Simulation summary

We ran r2SCAN on orthorhombic AlCoY in Pnma and found that its net magnetic moment μ is 0.00 μ_B/atom. When hexagonal MgPd6Te2 in P-62m is calculated with r2SCAN, the EFG Vzz (Mg) is -0.27 ×10²¹ V/m², the electric field gradient asymmetry η at the magnesium nucleus is 0.00, the Mg quadrupolar coupling constant CQ (absolute value) is 1.30 MHz, the highest nuclear quadrupole resonance frequency of magnesium is 0.391 MHz, the EFG Vzz (Te) is 2.84 ×10²¹ V/m² and the electric field gradient asymmetry η at the tellurium nucleus is 0.00. We ran r2SCAN on tetragonal Ca2GaRh4Sn3 in P-4m2 and found that its electron occupation of the 5s subshell per tin atom is 1.4, its EF-referenced center of mass of the occupied Sn 5s partial DOS is -7.99 eV, its electron occupation of the 5p subshell per tin atom is 2.8 and its EF-referenced center of mass of the occupied Sn 5p partial DOS is -3.19 eV. We ran r2SCAN+U on monoclinic Ag2CuO6Pu in C2/m and found that its D(EF) with spin-orbit interaction is 0.29 per eV per atom.